Ag1 Ba1 Bi1 Se3 (P21/m), electron transport by r²SCAN + spin-orbit coupling (remark: The undoped crystal's own electrons and holes change the coefficient by 10 μV/K or more up to 10¹⁸ per cm³ at 600 K and up to 10¹⁹ at 900 K, and the second set's often at heavier doping and lower temperature too. Those values hang on the gap, and on giving electrons and holes the same relaxation time. r2SCAN usually makes a gap too narrow. HSE06 gives these bands a gap of 1.00 eV) -> highest power factor over relaxation time (300 K) 6.1 ×10¹⁰ W/(m K² s), highest power factor over relaxation time (600 K) 11 ×10¹⁰ W/(m K² s), highest power factor over relaxation time (900 K) 15 ×10¹⁰ W/(m K² s)
Ba3SiS5 (Pnma), holes by HSE06 + spin-orbit coupling -> highest power factor over relaxation time (300 K) 11 ×10¹⁰ W/(m K² s), highest power factor over relaxation time (600 K) 14 ×10¹⁰ W/(m K² s), highest power factor over relaxation time (900 K) 15 ×10¹⁰ W/(m K² s)